Computed values

compound  theory  shortest distance to an Au atom at the most stable adsorption site [Å]  vertical distance above the outermost atom of the clean surface, at the minimum-energy site [Å]  Bader partial charge at the energetically preferred site [e]  magnitude of the Hirshfeld atomic spin population N↑ − N↓ of the adatom at the minimum-energy site [Bohr magnetons]  ΔE_hcp-fcc [eV]
osmium adatom on gold (111)  r²SCAN+rVV10  2.57  1.74  0.31  3.04  0.087